Computed values

Within DFT-r2SCAN, B substituting for Si at the metastable form of the coincidence interface of Si-terminated NiSi2(111) with O-terminated α-quartz SiO2(0001) (substitutional at the most loosely packed Si site, 0.88 nm² per solute, 7:4 supercell matching, rotation 19.1°, in-plane strain in SiO2 of 2.4% and 2.4%) (remark: not checked against measurements; an idealized interface, with no sites tried inside the SiO2; the partner has distorted; the clean interface may be only metastable) is found to have a solute segregation energy, referenced to a substitutional site in bulk NiSi2 (negative values favour segregation) of -0.12 eV.